We ran r2SCAN ΔSCF on r2SCAN+rVV10 geometries on a surface W atom (bonded to 10 W, and to F of the adsorbate; level with the adsorbate-free surface's top heavy atom; one of 5 alike) beside reacted SF6 (split into FS (on W) and 5 × F (on W)) on bare W(110) (coverage 0.88 per nm²) (remark: its lab check passed, but had no case like this; other products may be lower) and found that its W 4f7/2 BE (vs. E_F, one-point calibration to experiment) is 31.35 eV, its tungsten 4f7/2 core-electron binding energy shift (ΔCEBE) from the same level in the substrate is -0.04 eV, its W 4f7/2 CLS in the initial-state approximation, relative to the substrate peak is 0.12 eV and its final-state (screening) contribution to the W 4f7/2 binding energy shift from the substrate line is -0.16 eV.